{"formula": "rutile-type osmium dioxide", "xc": "GGA-PBEsol", "local spin moment on Os [Bohr magnetons]": 0.00}
{"formula": "hexagonal Laves phase LaOs2", "xc": "AM05", "local spin moment on Os [Bohr magnetons]": 0.00}
{"formula": "KOs2O6", "sg": "Fd-3m", "xc": "revPBE", "local spin moment on Os [Bohr magnetons]": 0.00}
{"formula": "ScOs2", "sg": "P63/mmc", "xc": "r2SCAN0", "local spin moment on Os [Bohr magnetons]": 0.71}